At the DFT-r2SCAN level, the scandium indium nitride Sc₂InN₃ [P-3m1] (uniaxially strained by -2% along [0001]) shows a lowest optical phonon at the zone centre (negative if imaginary) of 131.0 cm⁻¹, a mean electronic relative permittivity of 8.350, a long-wavelength refractive index (mean over directions) of 2.890 and a birefringence (extraordinary less ordinary index) of -0.084.
At the PET-MAD-S 1.6 (machine-learned potential) level, In₂TeS [Ima2] shows a lowest optical phonon at the zone centre (negative if imaginary) of -34.99 cm⁻¹.